DFT results

SnPb<sub>2</sub>SeTe<sub>2</sub>(11-20) surface [P3m1] (6.7 Å thick film) was studied in HISS+SOC (remark: doubtful: it includes the strain energy of another functional's geometry), where its surface energy equals 0.31 J/m².